Computed values

When NiAl (Pm-3m) (in shear on (110) along [001], other stresses relaxed) is calculated with RPBE (remark: not checked against measurements; in r2SCAN an instability sets in before the peak), the engineering shear strain at the peak stress is 24.5 %. We ran PBEsol on RuAl (Pm-3m) ((123)[-1-11] shear loading, all other σij = 0) (remark: not checked against measurements; in r2SCAN an instability sets in before the peak) and found that its engineering shear strain at the peak stress is 22.5 %. We ran RPBE on TaN (P-6m2) (WC-type, (11-22)[11-2-3] shear, other stress components relaxed) (remark: not checked against measurements) and found that its engineering shear strain at the peak stress is 24.5 %. We ran RPBE on BN (F-43m) ((111)[-1-12] shear loading, all other σij = 0) (remark: not checked against measurements) and found that its engineering shear strain at the peak stress is 24.5 %. We ran r2SCAN on WSi2 (I4/mmm) (C11b structure, in shear on (001) along [110], other stresses relaxed) (remark: not checked against measurements) and found that its engineering shear strain at the peak stress is 28 %. We ran r2SCAN on Al (Fm-3m) ((111)[11-2] shear loading, all other σij = 0) (remark: not checked against measurements; in r2SCAN an instability sets in before the peak) and found that its engineering shear strain at the peak stress is 19 %.